rev-vdW-DF2 run on single S-for-Ti substitution 4.2 Å deep in the Si-terminated C49-TiSi2(021) slab, axes a < c < b, S relaxes off the site (remark: this method missed its lab check on pure metals; the real surface would probably be partly covered by its own adatoms) finished: substitution energy (S taken from gaseous H2S minus H2, Ti returned to solid Ti) = 4.13 eV
RPBE on rescaled rev-vdW-DF2 geometries run on Co substituting for one Cu atom at a depth of 2.1 Å in Cu(111) (remark: the same calculation in rev-vdW-DF2 missed its lab check on pure metals; its moment differs between functionals, so its structure may too; a lower magnetic state may have been missed) finished: substitution energy (Co taken from ferromagnetic solid Co, Cu returned to solid Cu) = 0.64 eV
r²SCAN+rVV10 on rescaled rev-vdW-DF2 geometries run on Sb at one outermost-plane N site of the N-terminated ε-TaN(10-11) slab, Sb relaxes off the site (remark: the same calculation in rev-vdW-DF2 missed its lab check on pure metals; metastable, as the impurity lies lower away from the site) finished: substitution energy (Sb taken from gaseous SbH3 minus 3/2 H2, N returned to gaseous NH3 minus 3/2 H2) = -0.71 eV, segregation energy (from the like site 4.8 Å deep, negative if this site is favored) = -9.62 eV
BEEF-vdW on rescaled rev-vdW-DF2 geometries run on Zr substituting for one N atom in the outermost layer of the TiN(100) surface, Zr relaxes off the site (remark: the same calculation in rev-vdW-DF2 missed its lab check on pure metals; metastable, as the impurity lies lower away from the site) finished: substitution energy (Zr taken from solid Zr, N returned to gaseous NH3 minus 3/2 H2) = 4.68 eV, segregation energy (from the like site 4.3 Å deep, negative if this site is favored) = -5.94 eV
rev-vdW-DF2 run on Ru in place of one Si atom in the top plane of the Si/Ti-terminated TiSi(210) surface, axes b < c < a (remark: this method missed its lab check on pure metals) finished: substitution energy (Ru taken from solid Ru, Si returned to solid Si) = 1.66 eV, segregation energy (from the like site 5.0 Å deep, negative if this site is favored) = 0.14 eV
r²SCAN+rVV10 on rescaled rev-vdW-DF2 geometries run on bromine replacing one molybdenum atom 1.2 Å beneath the silicon-terminated (10-11) face of hexagonal MoSi2, Br relaxes off the site (remark: the same calculation in rev-vdW-DF2 missed its lab check on pure metals; metastable, as the impurity lies lower away from the site) finished: substitution energy (Br taken from gaseous HBr minus ½ H2, Mo returned to solid Mo) = 1.37 eV